## ZrNi<sub>4</sub>P<sub>2</sub> (space group P4<sub>2</sub>/mnm, tetragonal), (001) slab, 5.3 Å thick layer
MACE-MPA-0 (machine-learned potential) results
surface energy γ: 1.96 J m-2

## Al2GeO5 (space group Cmcm), (001) surface, 4.7 Å film
DFT (r2SCAN) results
surface energy γ: 1.92 J m-2

## TiTa<sub>4</sub>W<sub>5</sub> (space group P4/mmm, tetragonal), (101) slab, 9.4 Å thick layer
DFT-PBEsol results
surface energy γ: 3.53 J m-2

## Ca<sub>2</sub>N<sub>2</sub>S (space group C2/c, monoclinic), (010) slab, 5.8 Å thick layer
TM results
remark: doubtful: it includes the strain energy of another functional's geometry
surface energy γ: 0.78 J m-2

## HfTa<sub>3</sub>Si<sub>2</sub> (space group Fmm2, orthorhombic), (110) slab, 4.4 Å thick layer
DFT (r2SCAN) results
surface energy γ: 2.37 J m-2

## alpha-dilithium oxide, (110) slab, 4.9 Å thick layer
vdW-DF3-opt1 results
remark: doubtful: it includes the strain energy of another functional's geometry
surface energy γ: 1.17 J m-2

## SrLa<sub>2</sub>Sn<sub>2</sub> (space group P4/mbm, tetragonal), (100) slab, 4.5 Å thick layer
AM05 results
surface energy γ: 0.98 J m-2

## Sr<sub>2</sub>IrAuIn<sub>4</sub> (space group Amm2, orthorhombic), (010) slab, 4.5 Å thick layer
DFT-PBEsol results
surface energy γ: 0.93 J m-2

## HgGeSe (space group P3m1, trigonal), (11-20) slab, 7.9 Å thick layer
WC results
remark: doubtful: it includes the strain energy of another functional's geometry
surface energy γ: 0.27 J m-2

## Y<sub>5</sub>Sc<sub>4</sub>In<sub>4</sub> (space group I4/m, tetragonal), (101) slab, 4.4 Å thick layer
DFT (r2SCAN) results
surface energy γ: 1.28 J m-2

## Ti3Ta2Ru4Co (space group P4mm), (110) surface, 6.4 Å film
hybrid DFT (HSE06) results
remark: doubtful: it includes the strain energy of another functional's geometry
surface energy γ: 2.45 J m-2

## Mo<sub>2</sub>Ru<sub>3</sub>Ni (space group P3m1, trigonal), (11-20) slab, 5.4 Å thick layer
DFT-PBEsol results
surface energy γ: 3.06 J m-2